DFT results

We ran DFT-PBE on Pb6SSe2Te3 in C2 (remark: doubtful: the result may have an error that comes from the set-up or the analysis) and found that its average distance from the Pb site to its first coordination shell is 3.129 Å.
We ran DFT-PBE on monoclinic Pb₂CGe in Cm, No. 8 and found that its average distance from the Pb site to its first coordination shell is 2.386 Å.
When monoclinic Pb₅GeSi₂ in Cm, No. 8 is calculated with DFT-r2SCAN (remark: doubtful: the result may have an error that comes from the set-up or the analysis), the average distance from the Pb site to its first coordination shell is 2.826 Å.
When monoclinic PbSi₃C₂Ge₂ in Cm, No. 8 is calculated with DFT-PBEsol (remark: doubtful), the average distance from the Pb site to its first coordination shell is 2.585 Å.